DFT results

With LAK ΔSCF on r²SCAN geometries, we obtain for the nearest metal to an H on metal at an O vacancy holding one H (charge +1) in amorphous phase of In-Ga-Zn-O with 5:1:3 cation stoichiometry (remark: not checked against measurements; a learned potential made the glass; without the cell's charged background, about 0.2 eV higher per unit of positive charge) a mean Ga 2p core-level binding-energy shift over 4 Ga sites (relative to the Ga mean in the defect-free film) of 0.45 eV, a lowest Ga 2p binding energy shift among 4 Ga sites with respect to the Ga average in the defect-free film of 0.21 eV and a Ga 2p binding energy minus its mean over Ga atoms in the defect-free film, highest of 4 sites where the atom in question is Ga of 0.72 eV. With RPBE//rev-vdW-DF2, we obtain for Ni(CH3)Cl* → NiCl* + CH3* on Al/Ni-terminated NiAl(110) (remark: this method puts whole depositions too far uphill) a reaction energy for separately adsorbed reactants and products of 0.45 eV. With r²SCAN+rVV10, we obtain for a 2-atom Ir cluster on α-cristobalite SiO2(101) with 4.9 NH2 per nm² (lowest form found, unreacted with the surface) (remark: this method missed its lab check; may include a change of the surface itself; rests on an intact structure that is metastable against reacting with the surface; the surface is metastable, as it has a lower form) an average adatom–adatom binding energy per atom of the cluster, isolated-adatom reference (positive = attractive) of 0.36 eV, a ΔE for detaching one adatom to infinite separation on the surface of 0.73 eV, an E/atom above the bulk metal of 4.17 eV and an average binding energy per atom of the supported cluster, free-atom reference (positive = bound) of 3.41 eV. With r²SCAN+rVV10//rev-vdW-DF2, we obtain for CaF2-type PtAl2 (remark: not checked against measurements) a Gibbs free energy of formation at 200 °C (harmonic approximation) of -0.914 eV/atom, a Gibbs free energy of formation at 300 °C (harmonic approximation) of -0.910 eV/atom and a Gibbs free energy of formation at 400 °C (harmonic approximation) of -0.906 eV/atom. Calculations on In-doped, O-deficient tetragonal HfO2 (P42/nmc) with In on 6.25% of cation sites and compensating vacancies on 1.56% of O sites (fully relaxed, single Hf30In2O63 SQS) with HSE06 (remark: the same calculation in r2SCAN+rVV10 missed its lab check; the tetragonal cell is distorted, and is tetragonal only on average) yield an ε_r^S (static, mean) of 29.0, a lowest eigenvalue of the clamped static dielectric tensor of 18.8, an intermediate principal low-frequency dielectric constant at constant strain, ionic plus electronic of 32.9 and an ε_max^S (static, largest principal value) of 35.4. Calculations on Mo(C6H6)2 adsorbed on Mo(110) precovered with 4.6 NH per nm² (1.75 nm² cell) with rev-vdW-DF2 (remark: this method missed its lab check on clean surfaces) yield a ΔE_ads (negative for stable adsorption) of -1.46 eV and a ΔE_ads relative to the clean surface (positive = weaker adsorption) of 0.57 eV. With ωB97M-V/C-PCM//B3LYP-D4 with no outer waters, we obtain for [Mn(HO2)2(H2O)4]⁺(aq) + HO2⁻(aq) ⇌ [Mn(HO2)2(H2O2)(OH)(H2O)2](aq) + H2O (ligand, in any protonation state: peroxide) (remark: the same calculation in ωB97M-V/SMD missed its lab check) a decadic logarithm of the complexation constant at 25 °C of 19.8. With PBEsol on rescaled r²SCAN geometries, we obtain for a substrate-free layer, 1.09 nm thick, parallel to the (111) plane of RuSi in Pm-3m, #221 (13-atomic-layer slab, Si termination on both surfaces, 300 K, current ∥ [10-1]) (remark: not checked against measurements) a ballistic conductance per unit width for a Fermi level shift of -0.2 eV of 8.50 G₀/nm, a ballistic conductance per unit width for a Fermi level shift of -0.1 eV of 7.72 G₀/nm, a ballistic conductance per unit width for a Fermi level shift of +0.1 eV of 6.48 G₀/nm and a ballistic conductance per unit width for a Fermi level shift of +0.2 eV of 6.21 G₀/nm. With harmonic transition-state theory on optB88-vdW//rev-vdW-DF2, we obtain for Ta(NH)F2* → Ta(HF)NF* on the N-terminated ε-TaN(10-11) surface (remark: the same calculation in rev-vdW-DF2 missed its lab check on barriers) a log10 k_fwd (s⁻¹) at 200 °C of -9.3, a log10 k_fwd (s⁻¹) at 300 °C of -5.2, a log10 k_fwd (s⁻¹) at 400 °C of -2.3 and a log10 k_b(300 °C) in s⁻¹, backward reaction of 9.9. With r²SCAN ΔSCF on r²SCAN+rVV10 geometries, we obtain for a C atom (in C11H24HfN3, which has no bond to the surface; bonded to H, 2 C and Hf; one of 5 alike) of reacted HfCp(NMe2)3 (turned into C11H24HfN3 (with H from the slab, with no bond to the surface)) on Ru(0001)-(1×1)-H with H in all fcc hollows (θ = 0.99 nm⁻²) (remark: not checked against measurements; other products may be lower) an initial-state part of the C 1s shift (relative to C bonded to H, 2 C and Hf in gaseous HfCp(NMe2)3, after adding the adsorbate-free surface's work function) of 2.32 eV. With ωB97M-V//PBE0-D3(BJ), we obtain for the gas-phase reaction GeBr4 + H2O → GeBr3(OH) + HBr (remark: not checked against measurements; the barrier from the reactants' complex may be much higher) a one-step barrier height in enthalpy at 298 K with respect to the free reactants of 95.3 kJ/mol, an activation Gibbs energy ΔG‡ at 298 K and 1 bar for a single step, with separated reactants as the zero of energy of 136 kJ/mol, an activation Gibbs energy ΔG‡ at 500 K and 1 bar for a single step, with separated reactants as the zero of energy of 165 kJ/mol and an activation Gibbs energy ΔG‡ at 700 K and 1 bar for a single step, with separated reactants as the zero of energy of 193 kJ/mol. With LDA, we obtain for wurtzite AlN with 16.7% B on the cation sublattice ((0001) epitaxial film, +3% biaxial strain, alloy modeled by one Al40B8N48 SQS) (remark: not checked against measurements) a longitudinal wave velocity along the c axis at constant electric displacement of 10.58 km/s. With r²SCAN, we obtain for Lu4Ru7Ge6 in Im-3m, #229 (r2SCAN-relaxed structure) a Sharvin conductance per unit area through the (001) plane of 0.297 ×10¹⁵ S/m², a Sharvin conductance per unit area through the (110) plane of 0.302 ×10¹⁵ S/m² and a Sharvin conductance per unit area through the (111) plane of 0.304 ×10¹⁵ S/m². Calculations on a C vacancy complexed with Ti on the Si site in 4H-SiC (hk configuration, C(h) and Si(k) sites, total magnetic moment 1 μ_B for q = +1 and 0 μ_B for q = 0) with r²SCAN + one-dimensional multiphonon theory with HSE06 coupling (remark: the spin is unsure; a lower electronic state was found; from an extrapolated curve; other routes probably dominate; such values missed their lab check badly, and real capture can be far faster) yield a direct nonradiative multiphonon electron capture cross section at T = 300 K, initial charge state +1 of 1.1e-19 cm². Calculations on the ionic dissociation of H2O2 in liquid H2O yielding HO2⁻ + H⁺ (ligand, in any protonation state: peroxide) with ωB97M-V/C-PCM//B3LYP-D4 with no outer waters and a literature proton hydration energy (remark: the same calculation in ωB97M-V/SMD missed its lab check) yield an acid dissociation constant (pKa) at 25 °C of 21.8. Calculations on a 6-atom Co cluster on the bare m-HfO2(-111) surface (minimum-energy configuration found, non-reacted with the surface) with r²SCAN+rVV10 (remark: this method missed its lab check; rests on an intact structure that is metastable against reacting with the surface) yield an average adatom–adatom binding energy per atom of the cluster, isolated-adatom reference (positive = attractive) of 1.21 eV and a ΔE for detaching one adatom to infinite separation on the surface of 1.76 eV. Calculations on Zn on the Al site in corundum (Al2O3) (charge +1, spin 1, about C3 symmetry, nucleus: Zn with 6 O at 1.93 to 2.08 Å, part of the defect, 2.08 Å from the atom with the most spin) with HSE06 (remark: the isotropic part lacks core polarization) yield an isotropic hyperfine coupling constant of ⁶⁷Zn of -66.7 MHz and a ⁶⁷Zn dipolar hyperfine coupling T (A∥ = a_iso + 2T) of -0.41 MHz. Calculations on a free pair of neutral phosphorus and titanium atoms (lowest-energy state found, with respect to the isolated atoms) with scalar-relativistic PBE0 (remark: not checked against measurements) yield an interaction energy at a separation of 0.15 Å of 11365.5 eV, an interaction energy at a separation of 0.2 Å of 6509.6 eV, an interaction energy at a separation of 0.25 Å of 4145.0 eV, an interaction energy at a separation of 0.3 Å of 2819.6 eV, an interaction energy at a separation of 0.35 Å of 1924.3 eV and an interaction energy at a separation of 0.4 Å of 1352.0 eV. Calculations on a Zn atom (bonded to 5 O; 2.37 Å from the defect) at interstitial H (charge -1; as H on metal; nearest metals Zn at 1.7 Å, In at 1.9 Å, Zn at 2.4 Å, In at 3.1 Å and Ga at 3.5 Å) in amorphous-phase InGaZnO4 with LAK on r²SCAN geometries (remark: such values missed their lab check; a learned potential made the glass; usually not the lowest form at this charge) yield a C_Q(⁶⁷Zn) of -12.3 MHz. With r²SCAN with HSE06 band edges, we obtain for Zn on the Al site in zinc-blende AlP in F-43m, #216 (at the chemical-potential limit giving the lowest formation energy, Δμ(Zn) = -0.2 eV, Δμ(Al) = -1.1 eV (elemental references)) (remark: not checked against measurements) an E_f(q = 0, E_F = E_VBM) of 1.03 eV, an E_f(q = -1, E_F = E_VBM) of 1.53 eV and a formation energy ΔE_f with the Fermi level at the center of the bandgap of 0.39 eV. Calculations on Al(CH3)2Cl + HI → Al(CH3)2I + HCl (gas-phase protonolysis) with ωB97M-V//ωB97X-D3(BJ) yield an Eckart tunneling correction factor for the highest transition state at 100 °C of 1, an Eckart tunneling correction factor for the highest transition state at 200 °C of 1, an Eckart tunneling correction factor for the highest transition state at 300 °C of 1 and an Eckart tunneling correction factor for the highest transition state at 400 °C of 1. Calculations on an O vacancy with one H inside, in amorphous GaZnO (cation ratio Ga:Zn = 1:2) (Fermi level at the conduction-band minimum, relative to ½O2 and ½H2) with HISS (remark: a learned potential made the glass; not checked against measurements; some of its traps are shallow in r2SCAN, and may ionise in a larger cell) yield a standard deviation of the defect formation energy across sites (q = -1) of 0.46 eV. Calculations on the reaction O-H* + Hf(OtBu)4 → O-Hf(OtBu)3* + tBuOH (Hf(OtBu)4 = tetrakis(tert-butoxo)hafnium) on β-Si3N4(0001) with 6.0 OH and 6.0 NH per nm² (1.50 nm² cell) with r²SCAN+rVV10 (remark: the slab has a lower form) yield a d_Hf-O (new bond, product state) of 1.98 Å. With CCSD(T) with measured sublimation enthalpies, we obtain for the reaction Rh(acac)(CO)2(g) + 5/2 H2(g) → Rh(s) + 4 CO(g) + 3 CH4(g) (acac: acetylacetonate) a ΔH_298K for the reaction of -0.34 eV.